Computed values

compound	symmetry	case	method	remark	surface energy σ [J m-2]
Al2Ti5C2N (01-15)	R-3m, no. 166	-	r²SCAN	-	2.19
InY4Te3 (010)	Cmmm, no. 65	-	r²SCAN	-	0.57
Ir3Mn (0001)	P63/mmc, no. 194	-	r²SCAN	-	2.33
LiCaSb	Pnma	(102) surface	r²SCAN	-	0.73
HgCe3O (111)	Pm-3m, no. 221	-	r2SCAN+rVV10	-	1.17
ScTi	P-6m2	(10-11) surface	r2SCAN+rVV10	-	1.55
Zr5N2 (112)	C2/c, no. 15	-	r²SCAN	-	1.87
Ti2TaPt5	Ibam	(101) surface	r²SCAN	-	2.09
NiAs-type PbPt (20-21)	-	-	r²SCAN	-	0.85
Ag2HgGeTeSe3	Cm	(11-1) surface	r²SCAN	perhaps lowered by a distortion	0.25
half-Heusler RuZrSb (100)	-	-	PBEsol	-	1.57
Mo7Nb3 (31-2)	C2/m, no. 12	-	r2SCAN+rVV10	-	3.22
Mn2SiO4 olivine (100)	-	-	r²SCAN	-	0.77
Cr7Mo (12-32)	R-3m, no. 166	spin-paired calculation	r²SCAN	-	3.52
ZnTi2N (150)	Cmcm, no. 63	-	r2SCAN+rVV10	-	2.03
Mg2Ge2As3P (101)	C2, no. 5	-	r²SCAN	-	0.73
dimorphite (As4S3)	Pnma, no. 62	(110) surface plane	r2SCAN+rVV10	-	0.17
Nb3Ta2 (110)	I4/mmm, no. 139	-	r²SCAN	-	2.34
Co4Ga3Ge	Im-3m	(110) surface, no spin	r²SCAN	-	1.14
Zn3Rb2S4 (001)	Ibam, no. 72	-	r2SCAN+rVV10	-	0.42
Zr3BiN	Pm-3m	(310) surface	r²SCAN	perhaps lowered by a distortion	0.99
Cu2SnTe3	Imm2	(011) surface	r2SCAN+rVV10	-	0.49
Pd3Te4	C2/m	(20-1) surface	RPBE	-	0.12
MnCrZr (10-1)	Pm, no. 6	-	r²SCAN	-	2.02